| crystal | symmetry | theory | result |
|---|---|---|---|
| tungsten ruthenium boride (WRu2B5) | P-6m2 | DFT (LDA) | reflectivity at 58.4 nm (TDDFT) 41.1 %; reflectivity at 30.4 nm (TDDFT) 0.86 %; TDDFT absorption depth at 58.4 nm 5.7 nm; TDDFT absorption depth at 30.4 nm 24.3 nm |
| FeB-type MnB | Pnma | DFT (r2SCAN) | reflectivity at 58.4 nm (TDDFT) 37.5 %; reflectivity at 30.4 nm (TDDFT) 1.01 %; TDDFT absorption depth at 58.4 nm 6.1 nm; TDDFT absorption depth at 30.4 nm 27.9 nm |
| tetragonal SiS2 | I-42d | DFT (LDA) | reflectivity at 58.4 nm (TDDFT) 10.5 %; reflectivity at 30.4 nm (TDDFT) 0.24 %; TDDFT absorption depth at 58.4 nm 19.9 nm; TDDFT absorption depth at 30.4 nm 324.8 nm; ratio of the absorption depth at 30.4 nm to that at 58.4 nm 16.3 |
| zirconium chromium boride (ZrCrB4) | Cmmm | DFT (LDA) | reflectivity at 58.4 nm (TDDFT) 31.4 %; reflectivity at 30.4 nm (TDDFT) 2.96 %; TDDFT absorption depth at 58.4 nm 8.1 nm; TDDFT absorption depth at 30.4 nm 12.2 nm |
| RuBe3 | Pmmn | DFT (r2SCAN) | reflectivity at 58.4 nm (TDDFT) 22.1 %; reflectivity at 30.4 nm (TDDFT) 0.59 %; TDDFT absorption depth at 58.4 nm 9.4 nm; TDDFT absorption depth at 30.4 nm 32.1 nm |
| Mo2B7 | P-3m1 | DFT (r2SCAN) | reflectivity at 58.4 nm (TDDFT) 40.0 %; reflectivity at 30.4 nm (TDDFT) 1.01 %; TDDFT absorption depth at 58.4 nm 7.0 nm; TDDFT absorption depth at 30.4 nm 15.4 nm |
| RbLiS | Pnma | DFT (r2SCAN) | reflectivity at 58.4 nm (TDDFT) 3.1 %; reflectivity at 30.4 nm (TDDFT) 0.28 %; TDDFT absorption depth at 58.4 nm 14.7 nm; TDDFT absorption depth at 30.4 nm 78.1 nm; ratio of the absorption depth at 30.4 nm to that at 58.4 nm 5.3 |
| cubic perovskite CsMgCl3 | - | DFT (LDA) | reflectivity at 58.4 nm (TDDFT) 13.6 %; reflectivity at 30.4 nm (TDDFT) 0.38 %; TDDFT absorption depth at 58.4 nm 10.1 nm; TDDFT absorption depth at 30.4 nm 165.0 nm |
| tungsten osmium beryllium boride (W2Os5BeB2) | P4/mbm | DFT (LDA) | reflectivity at 58.4 nm (TDDFT) 39.6 %; reflectivity at 30.4 nm (TDDFT) 0.96 %; TDDFT absorption depth at 58.4 nm 4.4 nm; TDDFT absorption depth at 30.4 nm 17.4 nm |
| molybdenum boride (MoB) | Pnma | DFT (r2SCAN) | reflectivity at 58.4 nm (TDDFT) 38.3 %; reflectivity at 30.4 nm (TDDFT) 1.84 %; TDDFT absorption depth at 58.4 nm 6.0 nm; TDDFT absorption depth at 30.4 nm 9.0 nm |
| Pd-Au compound PdAu | I41/amd | DFT (LDA) | reflectivity at 58.4 nm (TDDFT) 20.6 %; reflectivity at 30.4 nm (TDDFT) 2.27 %; TDDFT absorption depth at 58.4 nm 4.7 nm; TDDFT absorption depth at 30.4 nm 9.3 nm |
| rhenium ruthenium aluminum silicide (Re8RuAl2Si3) | P4/mmm | DFT (r2SCAN) | reflectivity at 58.4 nm (TDDFT) 38.6 %; reflectivity at 30.4 nm (TDDFT) 0.43 %; TDDFT absorption depth at 58.4 nm 5.7 nm; TDDFT absorption depth at 30.4 nm 37.8 nm |
| strontium magnesium chloride (SrMg2Cl6) | P-31m | DFT (LDA) | reflectivity at 58.4 nm (TDDFT) 4.5 %; reflectivity at 30.4 nm (TDDFT) 0.36 %; TDDFT absorption depth at 58.4 nm 14.2 nm; TDDFT absorption depth at 30.4 nm 128.3 nm; ratio of the absorption depth at 30.4 nm to that at 58.4 nm 9.0 |
| cesium magnesium beryllium chloride (Cs2MgBeCl6) | Fm-3m | DFT (LDA) | reflectivity at 58.4 nm (TDDFT) 16.4 %; reflectivity at 30.4 nm (TDDFT) 0.45 %; TDDFT absorption depth at 58.4 nm 8.8 nm; TDDFT absorption depth at 30.4 nm 149.7 nm; ratio of the absorption depth at 30.4 nm to that at 58.4 nm 16.9 |
| Li2Mg2S3 | R-3m | DFT (LDA) | reflectivity at 58.4 nm (TDDFT) 5.7 %; reflectivity at 30.4 nm (TDDFT) 0.10 %; TDDFT absorption depth at 58.4 nm 28.5 nm; TDDFT absorption depth at 30.4 nm 726.4 nm |